DFT results

We ran r²SCAN+rVV10 on OH adsorbed on α-cristobalite SiO2(101) with 2.4 OSiMe3 and 2.4 OH per nm² (coverage 0.61 per nm², intact) (remark: one of several forms of this termination; at best metastable, as a reacted form is lower in r2SCAN+rVV10) and found that its minimum H-bond length, surface O-H···O (H···acceptor distance) is 1.76 Å and its largest O-H bond length change upon adsorption is 0.010 Å.